Simulation summary

Q: What does LDA give for an isolated sheet of Bi5SbSe3Te6 in Cm (layer number N = 1) (remark: doubtful)?
A: The electron affinity is 4.74 eV.

Task: estimate the LDA result for a sheet of Pt2S3Se in C2/m (2 layers).
Answer: electron affinity 4.94 eV

Q: What does HSEsol+SOC give for BiSO3F(1 1 0) surface in P2_1/m (7.6 Å thick film)?
A: The electron affinity is 3.37 eV.

Q: What does r²SCAN give for YAsSe(0 1 0) surface in Pnma (7.7 Å thick film)?
A: The electron affinity is 4.80 eV.

Q: What does LDA give for the (100) surface of Al3B2As5 in I-4m2 (3.7 Å film)?
A: The electron affinity is 3.82 eV.

Q: What does r2SCAN+D3(BJ) give for the (1 0 0) facet of CuNb2O6 (copper niobium oxide) in P-1 (10.9 Å thick film) (remark: not the ground state)?
A: The electron affinity is 5.28 eV.

Q: What does HSE06 give for an isolated sheet of LiCrBr4 (lithium chromium bromide) in P2/m (thickness of 3 layers)?
A: The electron affinity is 4.98 eV.

Q: What does HSE06 give for a (100) film of Rb3NiO2 (about 9 Å thick) (remark: doubtful)?
A: The electron affinity is 1.23 eV.

Q: What does PBEsol give for the (0 0 1) facet of RbKS (rubidium potassium sulfide) in Pnma (9.4 Å thick film)?
A: The electron affinity is 1.12 eV.

Task: estimate the HISS result for Ga4BP4Sb(11-20) surface in R3m (3.8 Å thick film) (remark: doubtful: this k-mesh is coarse for a metal).
Answer: electron affinity 3.68 eV

Task: estimate the rVV10 result for an isolated sheet of Na2UI6 (sodium uranium iodide) in R-3 (layer number N = 1).
Answer: electron affinity 5.12 eV

Task: estimate the PBEsol result for the (1 0 0) facet of HgZnTe2 (mercury zinc telluride) in Pmn2_1 (8.9 Å thick film).
Answer: electron affinity 3.95 eV